LuCoNi<sub>3</sub>P<sub>2</sub> [Pmn2<sub>1</sub>]; PBEsol; E<sub>form</sub>: -0.9 eV per atom
silver copper sulfide (AgCuS) [Cmcm]; r²SCAN; E<sub>form</sub>: -0.2 eV per atom
AcGe [Cmcm]; r²SCAN; mean atomic volume: 30 Å^3/atom
Rb<sub>2</sub>Pt<sub>3</sub>Te<sub>4</sub> [Fmmm]; r²SCAN+rVV10; net magnetization: 0.0 Bohr magnetons per atom
Rb<sub>3</sub>BN<sub>2</sub> [R-3c], gap: HSE06, wavelength: 589, thickness: 500; an independent-particle absorption spectrum (r²SCAN, shifted to HSE06's gap); calculated energy of the absorption threshold above the fundamental gap: 1.01 eV; difference in optical absorption threshold between polarizations: 0.06 eV; α at λ = 589 nm: 0.00 per μm; theoretical maximum solar cell efficiency for a film 500 nm thick: 2.0 %; refractive index at 589 nm: 1.90; Δn at 589 nm: 0.136
KZr3C2O2 [P3m1]; PBEsol; net magnetization: 0.0 Bohr magnetons per atom
CsNbWO<sub>6</sub> [Imma]; HSE06; mean atomic volume: 15 Å^3/atom
MgAs<sub>2</sub>O<sub>4</sub> [P4<sub>2</sub>/mbc]; r²SCAN; mass per unit volume: 4.04 g cm⁻³; decomposition energy ΔE<sub>d</sub> (compound minus competing phases): -29 meV per atom; crystal binding energy relative to isolated atoms: 4.51 eV per atom